DFT results

| Compound | Space group | Theory | Remark | Result |
|---|---|---|---|---|
| Mg₃Ag₄Zn₄ | I4/mmm | r²SCAN | - | real part of the dielectric function at 633 nm -11; optical dielectric constant (imaginary part, 633 nm) 19 |
| GaNbF₆ | P312 | r2SCAN + spin-orbit coupling | - | hole-band spin splitting 0.00 meV; magnitude of the conduction-band spin splitting 18 meV; SOC-induced spin-splitting parameter α (conduction band) 0.11 eV Å |
| NaErS2 | R-3m | HSE06 | 4f levels left out | theoretical E_g (direct) 4.21 eV |
| Rb₂LiNbTe₄ | Fddd | r2SCAN+rVV10 | - | main component V_zz of the EFG tensor at Te 1.35 ×10²¹ V/m²; (V_xx − V_yy)/V_zz at the Te site 0.58 |
| SrRu2Si2 | Fddd | r²SCAN | - | imaginary part of the interband dielectric function at 0.5 eV 46; imaginary part of the interband dielectric function at 0.75 eV 22; imaginary part of the interband dielectric function at 1 eV 27; imaginary part of the interband dielectric function at 1.25 eV 20; imaginary part of the interband dielectric function at 1.5 eV 16; imaginary part of the interband dielectric function at 2 eV 15 |
| Ag₂Cl₃ | C2/c | r2SCAN+rVV10 | - | theoretical energy band gap 0.00 eV |
| NiAl2 | I4/mmm | r²SCAN | - | heat of formation -0.48 eV/atom |
| NpZrN₂Te | P2₁/m | r²SCAN | - | heat of formation -1.66 eV/atom |
| Fr2AgAsI6 | Fm-3m | HSE06 | - | theoretical energy band gap 0.79 eV |
| La₆As₂P₃Te | C2/m | r2SCAN+rVV10 | - | n(La 5d) per atom summed over filled states 1.9; n(La 4f) per atom summed over filled states 0.2; band center ε_4f − E_F of occupied La states -1.98 eV; n(As 4s) per atom summed over filled states 1.5; band center ε_4s − E_F of occupied As states -10.11 eV; n(As 4p) per atom summed over filled states 3.8 |
| magnesium manganite | I4₁/a | HSE06 | - | theoretical energy band gap 2.76 eV |
| Hf₃Pd₄In | P4/mmm | r²SCAN | - | CIELAB lightness L* 69; CIELAB a* 5; colour coordinate b* 7; C* value in CIELAB color space 9 |